Computed values

Compound, Space group, Method, Result
Zr₂TiAs₂, P4/mbm, r2SCAN meta-GGA, Zr-site Vzz 3.70 ×10²¹ V/m²; Zr quadrupolar asymmetry parameter ηQ 0.70; Zr quadrupolar coupling magnitude 15.7 MHz; Zr NQR frequency ν_NQR (highest line) 4.38 MHz; Ti-site Vzz -3.15 ×10²¹ V/m²; Ti quadrupolar asymmetry parameter ηQ 0.00
ZrCuAl2, R-3m, r2SCAN meta-GGA, "plasma energy ħω_p 3.20 eV; vF,rms 5.07 ×10⁵ m/s; product of electrical resistivity ρ and carrier mean free path λ 26.0 ×10⁻¹⁶ Ω m²; ωp,min 2.75 eV; max. plasma freq. 3.40 eV; product of bulk resistivity and mean free path (ρ0λ) along the optimal axis 23.3 ×10⁻¹⁶ Ω m²"
YCuSnSe₃, P2₁/m, r2SCAN meta-GGA, computed dE_g^dir/d ln V -0.47 eV; bulk modulus 37.5 GPa
K3Ho3ZrSe8, R-3m, r²SCAN+rVV10, electron effective mass 0.81 m0
C₂₀H₁₄F₂, P2₁/c, r²SCAN+rVV10, splitting of the top two valence bands 0.07 eV
Sc₄C₂As, Cmcm, r2SCAN meta-GGA, formation energy from the elements -0.94 eV atom⁻¹
ScNiGe₂, Immm, r2SCAN meta-GGA, shear modulus 54.2 GPa; E-modulus 141 GPa; transverse contraction ratio 0.30; volumetric mass density 6.42 g/cc; bulk modulus 119 GPa; AU 0.63
Hf₃Co₂Zn, P4/mmm, r2SCAN meta-GGA, Fermi-level DOS including spin-orbit effects 0.35 per eV per atom; E_coh with spin-orbit coupling 5.15 eV atom⁻¹